Simulation summary

AlTaN2O in Cc, neutral missing N atom (next to 1 Al and 2 Ta), cell size N_atoms = 40; PBE; average outward relaxation of the first-neighbor shell around the defect -0.093 Å; greatest distance moved by any host atom 0.200 Å
TaMoS2Se2 in P-6m2, neutral Mo vacancy, 24-atom cell; r²SCAN+D3(BJ); average outward relaxation of the first-neighbor shell around the defect -0.004 Å; greatest distance moved by any host atom 0.051 Å
Sn4PbS3Te2 in R3m, (11-20) surface, 6.5 Å film; r2SCAN; electron affinity (EA) 3.88 eV
rhenium molybdenum oxide Re3MoO12 in Im-3m, neutral missing Re atom, cell size N_atoms = 32; LDA; average outward relaxation of the first-neighbor shell around the defect 0.092 Å; greatest distance moved by any host atom 0.106 Å
MnCoSi in Pnma; LDA; total magnetic moment per atom 0.83 μB/atom
yttrium boride YB4 in P4/mbm, (100) surface, 3.5-Å-thick slab; LDA; work function φ 3.81 eV [experiment: YB4 (phase not stated): work function 3.45 eV (1890 K, effective work function, approximate, thermionic emission)]
δ-TiN(110) surface, 4.5-Å-thick slab; PBEsol; surface energy per unit area 3.15 J/m²
intermetallic Ag2In3(10-10) surface in P-3m1, 4.1-Å-thick slab; PBEsol; DOS within ~0.2 eV of EF 0.676 states/eV per atom
wurtzite InSb(11-20) surface in P63mc, 7.0-Å-thick slab; LDA; calculated direct band gap 1.074 eV [experiment: bulk InSb (sphalerite, F-43m): band gap 0.17 eV (300 K, direct)]
lithium bismuth niobium oxide Li2BiNbO6 in R-3, (11-20) surface, 10.5-Å-thick slab; SevenNet-l3i5 (machine-learned potential); surface energy per unit area 0.80 J/m²
zirconium chloride ZrCl3 in P63/mcm, Hf-on-Zr substitution, on 1 of 6 sublattice sites; r²SCAN+rVV10 (remark: doubtful: it includes the strain energy of another functional's geometry); substitution energy E_sub 0.25 eV
BO2N in Pmm2; r²SCAN+rVV10; calculated energy gap 0.80 eV
tungsten molybdenum carbide W2Mo3C5 in P-6m2, neutral missing C atom (site 1 of 3), 40-atom cell, μi = μi(pure element); PBE; E_form 2.46 eV
Bi3TeSe2 in P3m1; HSE06; calculated energy gap between occupied and unoccupied states 0.000 eV
intermetallic Cr2In(110) surface in I4/mmm, 8.5-Å-thick slab; PBEsol; DOS within ~0.2 eV of EF 0.754 states/eV per atom
lanthanum lutetium oxide LaLuO3 in P21/m; PBEsol (remark: doubtful: it includes the strain energy of another functional's geometry); E_form -3.47 eV atom⁻¹
barium lanthanum niobium oxide Ba2LaNbO6 in C2/m, (010) surface, 12.3-Å-thick slab; PBEsol; IP 4.78 eV
intermetallic NbIr3, (111) slab, thickness t ≈ 9 Å; PBE; DOS within ~0.2 eV of EF 0.821 states/eV per atom
In6Ga2PAs7 in Pm, neutral As-on-In antisite (site 4 of 6), 32-atom cell, from the pure elements; PBEsol; E_form 1.69 eV
intermetallic CoFe(100) surface in Cmmm, 7.0-Å-thick slab; LDA; work function φ 3.69 eV
indium gallium selenide InGaSe2 in R3m, two-dimensional crystal, 2-layer slab; PET-OMAD-S+D3(BJ) (machine-learned potential); cleavage energy 0.50 J/m²
MoSiO4(100) surface in Cmmm, 6.3-Å-thick slab; PBEsol (remark: doubtful); DOS within ~0.2 eV of EF 0.170 states/eV per atom
BiSb3Te6, two-dimensional crystal; PBE+D3; IP 4.83 eV
hexagonal CdTe(10-10) surface, 8.1-Å-thick slab; PET-MAD-S 1.6 (machine-learned potential); surface energy per unit area 0.24 J/m²